Sc₅Se₆ (space group C2/m) by r2SCAN+rVV10 → elongation of the crystal's equilibrium form 1, ECS flatness 1.01, fraction of the Wulff shape covered by the predominant {hkl} family 65 %, average surface energy of the equilibrium crystal shape 0.664 J/m², energy of formation for a particle 5 nanometres in size -1.832 eV per atom, particle sphericity from the Wulff construction 0.82
Fe₇Ir (space group P6̄m2) by r²SCAN → elongation of the crystal's equilibrium form 1.02, ECS flatness 1, fraction of the Wulff shape covered by the predominant {hkl} family 27 %, average surface energy of the equilibrium crystal shape 2.15 J/m², energy of formation for a particle 5 nanometres in size 0.296 eV per atom, particle sphericity from the Wulff construction 0.98
Ge₄Ni₇Y₃ (space group C2/m) by r²SCAN → elongation of the crystal's equilibrium form 1.09, ECS flatness 1.07, fraction of the Wulff shape covered by the predominant {hkl} family 19 %, average surface energy of the equilibrium crystal shape 1.468 J/m², energy of formation for a particle 5 nanometres in size -0.423 eV per atom, particle sphericity from the Wulff construction 0.95
As₄BiLa₅ (space group R3̄m) by r2SCAN+rVV10 → elongation of the crystal's equilibrium form 1.01, ECS flatness 1, fraction of the Wulff shape covered by the predominant {hkl} family 100 %, average surface energy of the equilibrium crystal shape 0.73 J/m², energy of formation for a particle 5 nanometres in size -1.506 eV per atom, particle sphericity from the Wulff construction 0.81
CrNi6In (space group P4/mmm) by r²SCAN → elongation of the crystal's equilibrium form 1, ECS flatness 1.16, average surface energy of the equilibrium crystal shape 1.92 J/m², energy of formation for a particle 5 nanometres in size 0.173 eV per atom, particle sphericity from the Wulff construction 0.93
Ta4Tc (space group I4/m) by r²SCAN → elongation of the crystal's equilibrium form 1, ECS flatness 1, average surface energy of the equilibrium crystal shape 2.923 J/m², energy of formation for a particle 5 nanometres in size 0.139 eV per atom, particle sphericity from the Wulff construction 0.96
Sc2InTe (space group P63/mmc) by r2SCAN+rVV10 (remark: with most of the surface rearranged) → elongation of the crystal's equilibrium form 1.47, ECS flatness 1, average surface energy of the equilibrium crystal shape 0.825 J/m², energy of formation for a particle 5 nanometres in size -0.647 eV per atom, particle sphericity from the Wulff construction 0.93
GeP₄SnZn₂ (space group I4̄) by r2SCAN+rVV10 → elongation of the crystal's equilibrium form 1.06, ECS flatness 1, fraction of the Wulff shape covered by the predominant {hkl} family 24 %, average surface energy of the equilibrium crystal shape 1.04 J/m², energy of formation for a particle 5 nanometres in size -0.097 eV per atom, particle sphericity from the Wulff construction 0.97
BHf₄N₂ (space group Cmcm) by r²SCAN → elongation of the crystal's equilibrium form 1.02, ECS flatness 1.019, fraction of the Wulff shape covered by the predominant {hkl} family 37 %, average surface energy of the equilibrium crystal shape 2.19 J/m², energy of formation for a particle 5 nanometres in size -1.093 eV per atom, particle sphericity from the Wulff construction 0.93
Mo₂O₆Ta (space group P4₂/mnm) by r²SCAN → elongation of the crystal's equilibrium form 1.2, ECS flatness 1, fraction of the Wulff shape covered by the predominant {hkl} family 39 %, average surface energy of the equilibrium crystal shape 1.392 J/m², energy of formation for a particle 5 nanometres in size -2.247 eV per atom, particle sphericity from the Wulff construction 0.93
HgLa₃ (space group P6₃/mmc) by r²SCAN → elongation of the crystal's equilibrium form 1.05, ECS flatness 1, average surface energy of the equilibrium crystal shape 0.786 J/m², energy of formation for a particle 5 nanometres in size -0.066 eV per atom, particle sphericity from the Wulff construction 0.97
YZr2Ga (space group Cmcm) by r²SCAN → elongation of the crystal's equilibrium form 1.03, ECS flatness 1.49, fraction of the Wulff shape covered by the predominant {hkl} family 36 %, average surface energy of the equilibrium crystal shape 1.24 J/m², energy of formation for a particle 5 nanometres in size -0.113 eV per atom, particle sphericity from the Wulff construction 0.89
KSc₄Te₆ (space group Cmcm) by r2SCAN+rVV10 → elongation of the crystal's equilibrium form 1.01, ECS flatness 1.113, fraction of the Wulff shape covered by the predominant {hkl} family 40 %, average surface energy of the equilibrium crystal shape 0.49 J/m², energy of formation for a particle 5 nanometres in size -1.264 eV per atom, particle sphericity from the Wulff construction 0.87
AlGe₃Sm₂ (space group Pnma) by r²SCAN → elongation of the crystal's equilibrium form 1.11, ECS flatness 1.18, fraction of the Wulff shape covered by the predominant {hkl} family 20 %, average surface energy of the equilibrium crystal shape 0.92 J/m², energy of formation for a particle 5 nanometres in size -0.588 eV per atom, particle sphericity from the Wulff construction 0.95
NSc₂ (space group R3̄m) by r²SCAN → elongation of the crystal's equilibrium form 1, ECS flatness 1.11, average surface energy of the equilibrium crystal shape 1.36 J/m², energy of formation for a particle 5 nanometres in size -1.229 eV per atom
MgO₅Zr₂ (space group Cmcm) by r²SCAN → elongation of the crystal's equilibrium form 1.13, ECS flatness 1.15, fraction of the Wulff shape covered by the predominant {hkl} family 47 %, average surface energy of the equilibrium crystal shape 1.04 J/m², energy of formation for a particle 5 nanometres in size -3.375 eV per atom, particle sphericity from the Wulff construction 0.87
Y2Cu3Al5 (space group Ibam) by r²SCAN → elongation of the crystal's equilibrium form 1.08, ECS flatness 1.01, fraction of the Wulff shape covered by the predominant {hkl} family 26 %, average surface energy of the equilibrium crystal shape 1.484 J/m², energy of formation for a particle 5 nanometres in size -0.274 eV per atom, particle sphericity from the Wulff construction 0.96
PbTe₂ (space group I4/mcm) by r2SCAN+rVV10 → elongation of the crystal's equilibrium form 1, ECS flatness 1.178, fraction of the Wulff shape covered by the predominant {hkl} family 58 %, average surface energy of the equilibrium crystal shape 0.35 J/m², energy of formation for a particle 5 nanometres in size -0.183 eV per atom, particle sphericity from the Wulff construction 0.94
Cu6Zn5Ge (space group P2/m) by r2SCAN+rVV10 → elongation of the crystal's equilibrium form 1.06, ECS flatness 1.01, fraction of the Wulff shape covered by the predominant {hkl} family 24 %, average surface energy of the equilibrium crystal shape 1.337 J/m², energy of formation for a particle 5 nanometres in size 0.078 eV per atom, particle sphericity from the Wulff construction 0.92
GeScV (space group I4/mmm) by r²SCAN → elongation of the crystal's equilibrium form 1, ECS flatness 1.64, fraction of the Wulff shape covered by the predominant {hkl} family 44 %, average surface energy of the equilibrium crystal shape 1.403 J/m², energy of formation for a particle 5 nanometres in size -0.489 eV per atom, particle sphericity from the Wulff construction 0.87
Ta₂Te (space group P4/nmm) by r2SCAN+rVV10 → elongation of the crystal's equilibrium form 1, ECS flatness 4.94, fraction of the Wulff shape covered by the predominant {hkl} family 69 %, average surface energy of the equilibrium crystal shape 0.59 J/m², energy of formation for a particle 5 nanometres in size -0.105 eV per atom, particle sphericity from the Wulff construction 0.62
Ti3Co2In3 (space group P-62m) by r²SCAN → elongation of the crystal's equilibrium form 1.07, ECS flatness 1, fraction of the Wulff shape covered by the predominant {hkl} family 45.7 %, average surface energy of the equilibrium crystal shape 1.53 J/m², energy of formation for a particle 5 nanometres in size -0.077 eV per atom, particle sphericity from the Wulff construction 0.94
Zr2S (space group P63/mmc) by r²SCAN → elongation of the crystal's equilibrium form 1, ECS flatness 1.09, fraction of the Wulff shape covered by the predominant {hkl} family 22 %, average surface energy of the equilibrium crystal shape 1.692 J/m², energy of formation for a particle 5 nanometres in size -0.959 eV per atom, particle sphericity from the Wulff construction 0.96
Cd2TeSe (space group P-4m2) by r2SCAN+rVV10 → elongation of the crystal's equilibrium form 1, ECS flatness 1.01, fraction of the Wulff shape covered by the predominant {hkl} family 64 %, average surface energy of the equilibrium crystal shape 0.41 J/m², energy of formation for a particle 5 nanometres in size -0.503 eV per atom, particle sphericity from the Wulff construction 0.921